CCSD(T)//PBE0-D3(BJ) predicts that the gas-phase reaction NCl2 → NCl + Cl (remark: not checked against measurements) has a bond dissociation enthalpy, ΔH_298 of 183.7 kJ mol⁻¹.
ωB97M-V//PBE0-D3(BJ) predicts that the gas-phase reaction ZnHBr → ZnBr + H has a bond dissociation enthalpy, ΔH_298 of 331.8 kJ mol⁻¹, a reaction Gibbs energy, Δ_rG, at T = 298 K and p = 1 bar of 298 kJ mol⁻¹, a reaction Gibbs energy, Δ_rG, at T = 500 K and p = 1 bar of 274 kJ mol⁻¹ and a reaction Gibbs energy, Δ_rG, at T = 700 K and p = 1 bar of 250 kJ mol⁻¹.
PBE0-D3(BJ) gives the gas-phase reaction CoCl2(NMe3) → CoCl2 + NMe3 (remark: this method missed its lab check) a bond dissociation enthalpy, ΔH_298 of 119.6 kJ mol⁻¹ and a ΔrS(298 K, 1 bar) of 136 J/(mol K).
CCSD(T)//PBE0-D3(BJ) gives the gas-phase reaction Si(SiH3)(OMe)3 → Si(SiH3)(OMe)2 + OMe (remark: not checked against measurements) a bond dissociation enthalpy, ΔH_298 of 498.8 kJ mol⁻¹.
r2SCAN-D4//PBE0-D3(BJ) gives the gas-phase reaction YEtCl2 → YCl2 + Et (remark: not checked against measurements) a bond dissociation enthalpy, ΔH_298 of 256.1 kJ mol⁻¹.
ωB97M(2)//PBE0-D3(BJ) predicts that the gas-phase reaction GeMe3Et → GeMe2Et + Me has a bond dissociation enthalpy, ΔH_298 of 343.6 kJ mol⁻¹.
r2SCAN-D4//PBE0-D3(BJ) gives the gas-phase reaction SiMe2(NMe2)2 → SiMe2(NMe2) + NMe2 (remark: not checked against measurements) a bond dissociation enthalpy, ΔH_298 of 362.8 kJ mol⁻¹.
CCSD(T)//PBE0-D3(BJ) gives the gas-phase reaction GaMe2Et → GaMe2 + Et (remark: not checked against measurements) a bond dissociation enthalpy, ΔH_298 of 300.9 kJ mol⁻¹.